Calculated properties

compound, space group, method, remark, HfSiO₄–HfTiO₄ mixing energy (I41/amd endmembers as reference) [meV/atom]
Hf2 O8 Si1 Ti1, I-4m2, r2SCAN0, doubtful: it includes the strain energy of another functional's geometry, 11.77